First-principles data

* added bromine atom in amorphous Ru50Ta50, in one cell, at the most stable site, with nearby atoms Ru 2.56, Ta 2.60, Ta 2.66, Ta 2.69, Ru 2.80, Ru 2.84, Ta 2.84, Ta 3.06 Å away: r²SCAN (remark: a most stable site has a host atom moved to another place, and a lower one may have been missed; a learned potential made the glass) vibrational frequency of Br in the fixed host (lowest of three modes) 125 cm⁻¹, vibrational frequency of Br in the fixed host (middle of three modes) 147 cm⁻¹, vibrational frequency of Br in the fixed host (highest of three modes) 189 cm⁻¹
* Hf1 O4 Zr1 (space group Pc), nearest-neighbor C_O–La_Hf pair, polar orthorhombic phase, Hf and Zr in alternate (001) planes, charge 0, spin 1/2, on the O site with 2 Hf and 2 Zr at a mean 2.19 Å, about C1 symmetry, nucleus: Zr with 7 O at 2.00 to 2.58 Å and 1 C at 2.15 Å, 2.15 Å from the atom with the most spin: PBEsol on HSE06 geometries (remark: this charge is never the stable one) net spin on the atom (in its Voronoi cell) 0.007 electrons
* H-transfer step from adsorbed CCHCHCHCHC to the Ir(100) surface, CCHCHCHCHC* → CCHCHCHCC* + H*: rev-vdW-DF2 (remark: this method missed its lab check) activation barrier from the adsorbed reactant 0.49 eV
* complex of one oxygen vacancy and 2 hydrogen atoms near the interface of amorphous SiO2 with the β-Ga2O3(-201) substrate, β-Ga2O3, 1.0 Å from interface 1: TASK (remark: one site in one model; includes a wider rearrangement of the stack; its depth differs with its charge; the same calculation in HSE06 missed its lab check) transition level above valence band of β-Ga2O3 (+2/0) 2.56 eV
* alpha-GaN, nearest-neighbor As_N–Fe_Ga pair, ground-state configuration in each charge state: r²SCAN (remark: not checked against measurements) relaxation volume (charge +1, Fermi level at the valence band top) 15.7 Å³, relaxation volume (charge +1, Fermi level at the conduction band bottom) 21.4 Å³, slope of the formation energy with tensile biaxial strain in the (001) plane (charge +1, Fermi level at the valence band top) -419 meV/%, slope of the formation energy with tensile strain under uniaxial stress along [100] (charge +1, Fermi level at the valence band top) -142 meV/%
* 4H-SiC (space group P6_3mc), nearest-neighbor C_i–O_i pair, N↑ − N↓ equivalent to 0 μB at q = 0 and 1 μB at q = -1, higher-lying local minimum at q = 0: r2SCAN + one-dimensional multiphonon theory with HSE06 coupling (remark: other routes probably dominate; such values missed their lab check badly, and real capture can be far faster) direct multiphonon capture cross-section at 300 K (hole capture at charge -1) 3.7e-18 cm²
* reaction Mo((CH3)3CN)2Cl2* → Mo(CH3C(CH2)(CH3)N)((CH3)3CN)Cl2* + H* on Mo(110) precovered with 9.1 CO per nm², lateral cell area: 1.75 nm²: rev-vdW-DF2 (remark: this method missed its lab check on clean surfaces' barriers; the surface itself rearranges; the layer rearranges into a higher form than its reference, and a lower one may exist; it may split as it lands; a ligand has nearly left the adsorbed molecule) activation barrier from the adsorbed reactant 0.84 eV
* vacancy-containing HfO2, antipolar o-phase (Pbca), 3.12% of O lattice sites unoccupied without compensation, lattice-matched to the (001) plane of the polar phase at -2% biaxial strain, in its own lowest-energy orientation, Hf32O62 supercell: HSE06 on r2SCAN+rVV10 geometries (remark: not checked against measurements) energy relative to the polar Pca21 film -52.3 meV per formula unit
* Re (space group P6_3/mmc), diffusion of interstitial nitrogen, along [001], the fastest diffusion direction: r2SCAN + harmonic transition-state theory (remark: this method missed its lab check on diffusivities) log10 of the diffusivity in m²/s (100 °C) -32.0, log10 of the diffusivity in m²/s (400 °C) -20.0, log10 of the diffusivity in m²/s (800 °C) -14.4, activation energy of diffusion (Arrhenius slope at 400 °C) 2.00 eV, log10 of the diffusion prefactor D0 in m²/s (400 °C) -5.0
* *Mo(NH3)P(PF3)2 → *Mo(NH3)P(PF3) + *PF3 on β-Mo2N(001) (Mo/N-terminated): r2SCAN+rVV10//rev-vdW-DF2 (remark: this method puts whole depositions too far uphill) reaction energy (each species adsorbed separately) 0.19 eV
* α-quartz SiO2(0001) slab carrying 9.7 geminal silanols per nm², onto which 5.6 HCl per nm² were placed, one impact of a neutral 25 eV Ar atom, incident along the normal, on a line that passes 1.41 Å from Cl 2.6 Å above the top and 1.92 Å from H 2.7 Å above the top, slab at 0 K, at the moment of the greatest force on the projectile: r2SCAN molecular dynamics (remark: one trajectory, not a mean) force on the projectile 17.3 eV/Å, distance from the projectile to the nearest Cl atom 1.96 Å, depth of the projectile (below the host's highest atom, negative above it) -3.62 Å
* amorphous mixed oxide of indium, gallium and zinc in the atomic proportions 2:1:3, O atom (bonded to 1 Ga and 3 Zn; 2.23 Å from the defect) at an O vacancy (charge +2; the missing O was bonded to 1 In and 3 Zn; nearest metals Zn at 1.9 Å, Zn at 2.1 Å, In at 2.5 Å, Zn at 2.6 Å and Zn at 3.1 Å): r²SCAN (remark: not checked against measurements; a learned potential made the glass; without the cell's charged background, about 0.2 eV higher per unit of positive charge; with the core hole its sign may differ) initial-state O 1s binding-energy shift (relative to its element's mean in the defect-free film) 0.28 eV, initial-state O 1s binding-energy shift (relative to the same atom without the defect) 0.23 eV
* reaction Sc(N(CH3)2)3* → Sc(CH3NCH2)(N(CH3)2)2* + H* on Al/Sc-terminated Al3Sc(111) precovered with 3.4 N(CH3)2 per nm², lateral cell area: 2.03 nm²: rev-vdW-DF2 (remark: this method missed its lab check on clean surfaces' barriers; the layer rearranges into a higher form than its reference, and a lower one may exist; an adsorbed state may be short-lived; the surface itself rearranges) activation barrier from the adsorbed reactant 0.80 eV
* diamond cubic Si (space group Fd-3m), In on Si's site next to S on Si's site, charge 0, spin 1/2, about C3v symmetry, nucleus: In with 3 Si at 2.52 Å and 1 S at 2.69 Å, part of the defect, 3.99 Å from the atom with the most spin: HSE06 (remark: probably depends on the cell's size; the isotropic part lacks core polarization) principal ¹¹⁵In hyperfine value (smallest in size) 8.50 MHz, principal ¹¹⁵In hyperfine value (middle in size) 8.50 MHz, principal ¹¹⁵In hyperfine value (largest in size) 25.4 MHz
* amorphous ternary oxide containing indium and gallium in a mole ratio of 1 to 1, O atom (neighbours Ga at 1.90 Å (which has 4 O), Ga at 1.93 Å (4 O), Ga at 1.98 Å (5 O); 2.38 Å from the defect) at an O vacancy (charge 0; the missing O was bonded to 3 Ga; nearest metals Ga at 1.5 Å, Ga at 1.6 Å, Ga at 2.4 Å, In at 3.4 Å and Ga at 3.4 Å), 1 eV smearing, energy calibration from the experimental ZnO peak position: r2SCAN with a full core hole (remark: not checked against measurements; a learned potential made the glass) peak cross-section of the O K-edge absorption (the only peak) 1.30 Mb
* amorphous In-Ga oxide (In:Ga = 3:1), O atom (bonded to 4 In at 2.11 to 2.19 Å), defect-free, quenched sample 6: LAK on r2SCAN geometries (remark: such values missed their lab check; a learned potential made the glass) quadrupole coupling C_Q of ¹⁷O -1.96 MHz
* H-transfer step from adsorbed BH3 to the Rh(100) surface, BH3* → BH2* + H*: rev-vdW-DF2 (remark: this method missed its lab check) activation barrier from the adsorbed reactant 0.04 eV, energy of the transition state relative to the gas-phase reactant -2.83 eV
* baddeleyite-type HfO2, nearest-neighbor In_Hf–H_i pair, charge +1, spin 1/2, about C1 symmetry, nucleus: O with 2 Hf at 2.07 to 2.11 Å and 1 O at 2.32 Å, with the most spin: HSE06 isotropic ¹⁷O hyperfine coupling a -49.2 MHz, axial ¹⁷O hyperfine coupling b (A∥ = a + 2b) -98.0 MHz, quadrupole coupling eQVzz/h of ¹⁷O -11.7 MHz, field-gradient asymmetry η 0.31, net spin on the atom (in its Voronoi cell) 0.630 electrons, net s spin on the atom (in its PAW sphere) 0.011 electrons
* β-Si3N4 (space group P63/m), Os on Si's site, charge +2, spin 1, about Cs symmetry, nucleus: Si with 4 N at 1.71 to 1.76 Å, 3.02 Å from the atom with the most spin, mean of 2 alike: r2SCAN on HSE06 geometries (remark: the ground state is unsure) net spin on the atom (in its Voronoi cell) 0.011 electrons
* near-interface V_O, a-Al2O3 on bixbyite In2O3(001), at a depth of 3.1 Å in amorphous Al2O3 from interface 2, 3-fold coordinated by Al: HSE06 (remark: one site in one model; one charge is only metastable; not converged with the cell's size; a lower structure may be missing; this method missed its lab check; includes rebonding) mass-weighted displacement ΔQ between the charge states (+2/0) 16.5 amu^½ Å
* O interstitial near the amorphous Al2O3/amorphous InGaZnO4 interface, 1.5 Å into the amorphous InGaZnO4 from interface 2, bonded to 1 In + 2 O at charge +2, bonded to 1 Al + 1 Ga + 1 In + 1 Zn at charge -2: HSE06 (remark: one site in one model) net spin moment (charge state +2) 0.00 μB, length of the O atom's shortest bond, to O (charge state +2) 1.377 Å, intrinsic atomic orbital (IAO) charge of the O atom (charge state +2) -0.01 e
* Nd-doped anatase TiO2 with 1 Nd on the Ti sublattice and 1 H at interstitial sites per 16 f.u., most stable configuration found, fully relaxed, Pm symmetry, ideal anatase axes, a ≤ b: GGA-PBEsol (remark: not checked against measurements; includes local shifts around the defects) mean polar displacement of Ti along a 0.000 Å, mean polar displacement of Ti along b 0.000 Å, mean polar displacement of Ti along c 0.014 Å, ionic polarization from formal charges 3.6 μC/cm²
* ZrCp(NMe2)3 adsorbed on fluorinated β-Ga2O3(010), with 2.9 terminal F and 8.7 bridging F per nm², 0.73 intact molecules per nm²: ωB97M-V//r2SCAN+rVV10 (remark: not checked against measurements; the surface is metastable, as it has a lower form; a bond of the surface opens) adsorption energy (negative if bound) -3.58 eV
* amorphous Ga-Zn oxide (Ga:Zn = 5:1), O atom (bonded to 2 Ga and 1 Zn; 2.85 Å from the defect) at an O vacancy (charge +2; the missing O was bonded to 3 Ga; nearest metals Ga at 2.2 Å, Ga at 2.5 Å, Ga at 2.6 Å, Ga at 3.1 Å and Zn at 3.1 Å): r²SCAN (remark: such values missed their lab check; a learned potential made the glass) quadrupole coupling C_Q of ¹⁷O 5.18 MHz, field-gradient asymmetry η 0.57